Computed values

A neutral O vacancy defect (VO) (site 2 of 2) in ordered Ge₀.₅Si₀.₅O₂ (C222₁) (24 atoms per supercell, pure elements as reference) was studied in GGA-PBEsol, where its formation energy equals 4.03 eV. Within GGA-PBEsol, a neutral La vacancy defect (VLa) in Al₂LaGe₂ (P3̄m1) ((0001) biaxial strain ε = -1.5%, 45-atom cell, relative to the pure elements) is found to have a formation energy of 2.90 eV. A neutral In vacancy defect (VIn) in ordered In₀.₅Ga₀.₅Se₀.₅Te₀.₅ (R3m) (+1% biaxial strain in the (0001) plane of the ordered structure, 28-atom supercell, referenced to the pure elements) was studied in LDA (remark: doubtful: it includes the strain energy of another functional's geometry), where its formation energy equals 2.49 eV. Within PET-OMat-S (machine-learned potential), a neutral Al-on-Co antisite in NbCo2Al (P4/mmm) (32-atom cell, from the pure elements) is found to have a formation energy of 0.43 eV. Within PET-OMAD-S (machine-learned potential), a neutral Mo vacancy defect (VMo) (site 2 of 2) in MoSiC₂ (P3m1) (32 atoms per supercell, pure elements as reference) is found to have a formation energy of 3.52 eV. Within MACE-MPA-0 (machine-learned potential), a neutral O self-interstitial (Oᵢ) in CsIO₃ (R3m) (35 atoms per supercell, pure elements as reference) is found to have a formation energy of 1.16 eV. Within rSCAN, a neutral Li interstitial defect (Liᵢ) in tetragonal GeO₂ (O-rich case, periodic cell with 24 atoms) (remark: doubtful: it includes the strain energy of another functional's geometry) is found to have a formation energy of 0.86 eV. A neutral H interstitial defect (Hᵢ) in Al₆NbTi (C2/m) (24 atoms per supercell, pure elements as reference) was studied in GGA-PBEsol, where its formation energy equals 0.20 eV. A neutral Mo-on-Ti antisite (MoTi) in MoTiS₄ (P6̄m2) (24 atoms per supercell, pure elements as reference) was studied in MACE-MPA-0 (machine-learned potential) (remark: doubtful: it includes the strain energy of another functional's geometry), where its formation energy equals 0.39 eV. A neutral Se vacancy in Ca4Te3Se (Pm-3m) (32-atom cell, from the pure elements) was studied in GGA-PBEsol, where its formation energy equals 4.38 eV. A neutral Te vacancy in WNbS3Te (P3m1) (24-atom cell, from the pure elements) was studied in LDA (remark: doubtful: it includes the strain energy of another functional's geometry), where its formation energy equals 0.52 eV. A neutral H interstitial defect (Hᵢ) in TiBa₂O₄ (I4/mmm) (35 atoms per supercell, pure elements as reference) was studied in revPBE (remark: doubtful: it includes the strain energy of another functional's geometry), where its formation energy equals 2.40 eV. Within r²SCAN, a neutral Zr-on-vanadium antisite (Zr_V) in C15 V₂Zr (Zr-rich case, periodic cell with 24 atoms) is found to have a formation energy of 0.68 eV. A neutral Hf vacancy defect (VHf) (site 2 of 2) in ordered Hf₀.₇₅Zr₀.₂₅O₂ (I4̄2m) (48 atoms per supercell, pure elements as reference) was studied in r²SCAN, where its formation energy equals 17.07 eV. A neutral Cu interstitial in Cd2AsP3 (C2) (24-atom cell, from the pure elements) was studied in GGA-PBEsol, where its formation energy equals 0.96 eV. A neutral In vacancy (next to 4 As) in In2AlAs2Sb (P3m1) (24-atom cell, from the pure elements) was studied in SevenNet-0+D3(BJ) (machine-learned potential), where its formation energy equals 1.88 eV. A neutral Li interstitial in In2GaAlO6 (P-6m2) (30-atom cell, from the pure elements) was studied in LDA (remark: doubtful: it includes the strain energy of another functional's geometry), where its formation energy equals -0.25 eV. A neutral P-on-Mn antisite (PMn) in RhMnP₄ (P2/m) (24 atoms per supercell, pure elements as reference) was studied in LDA, where its formation energy equals 4.13 eV. A neutral As interstitial in cubic BAs (F-43m) (32-atom cell, As-rich) was studied in PBE+D3(BJ) (remark: doubtful: it includes the strain energy of another functional's geometry), where its formation energy equals 7.68 eV. Within MACE-MPA-0 (machine-learned potential), a neutral Si vacancy defect (VSi) (next to 1 Ge and 3 Si) in GeSi₂ (P3m1) (Ge-rich case, periodic cell with 24 atoms) is found to have a formation energy of 2.57 eV. Within optB88-vdW, a neutral Sn vacancy defect (VSn) in delta-SnAu (P6₃/mmc) (Au-rich case, periodic cell with 32 atoms) (remark: doubtful: it includes the strain energy of another functional's geometry) is found to have a formation energy of 1.02 eV. Within GGA-PBEsol, a neutral Ti vacancy defect (VTi) (site 1 of 2) in Ti₄ZrHfN₆ (C2/m) (24 atoms per supercell, pure elements as reference) is found to have a formation energy of 3.84 eV. A neutral Sb-on-In antisite (SbIn) in SnInAg₅Sb (Pmm2) (32 atoms per supercell, pure elements as reference) was studied in GGA-PBEsol, where its formation energy equals 0.53 eV. A neutral Al-on-As antisite (AlAs) (site 4 of 4) in Al₃As₂Sb (P3m1) (36 atoms per supercell, pure elements as reference) was studied in r²SCAN (remark: doubtful: it includes the strain energy of another functional's geometry), where its formation energy equals 3.71 eV. A neutral Ta vacancy defect (VTa) in CuTa (R3̄m) (Cu-rich case, periodic cell with 32 atoms) was studied in GGA-PBE, where its formation energy equals 2.23 eV. A neutral Al vacancy in wurtzite AlN (P63mc) (36-atom cell, Al-rich) was studied in SevenNet-0+D3(BJ) (machine-learned potential), where its formation energy equals 9.96 eV. Within PET-MAD-S 1.6 (machine-learned potential), a neutral Pt vacancy defect (VPt) in LaIrSi-type PtBaAs (24 atoms per supercell, pure elements as reference) is found to have a formation energy of 1.46 eV. Within LDA, a neutral P vacancy defect (VP) (site 4 of 5) in ordered In₀.₄Ga₀.₄Al₀.₂P (Cm) (30 atoms per supercell, pure elements as reference) (remark: doubtful: it includes the strain energy of another functional's geometry) is found to have a formation energy of 2.42 eV. A neutral O vacancy in Hf6O (P-31c) (42-atom cell, Hf-rich) was studied in r²SCAN, where its formation energy equals 0.12 eV. Within GGA-PBE, a neutral O vacancy defect (VO) (site 7 of 8) in SiO₂ (P1) (Si-rich case, periodic cell with 24 atoms) is found to have a formation energy of 1.36 eV. A neutral Sn-on-Ti antisite (SnTi) in SnTiS₂Se₂ (P3m1) (24 atoms per supercell, pure elements as reference) was studied in rev-vdW-DF2 (remark: doubtful: it includes the strain energy of another functional's geometry), where its formation energy equals 3.34 eV. A neutral Se-on-As antisite (SeAs) (3-fold site) in As₂Se₃ (C2/m) (Se-rich case, periodic cell with 30 atoms) was studied in PBE+D3 (remark: doubtful: it includes the strain energy of another functional's geometry), where its formation energy equals 0.96 eV.